Crystal & System & Method & Remark & Excess activation energy of vacancy-mediated hopping over Ir's own (hop barrier difference less vacancy binding) [eV] \\
\hline
amorphous Ir45Ta55 with one Ir atom replaced by P & averaged over the different sites & RPBE on r2SCAN geometries & the same calculation in r2SCAN missed its lab check; a learned potential made the glass; only 1 site gave a value; sites were chosen for an easy hop of the host's atom & -1.35 \\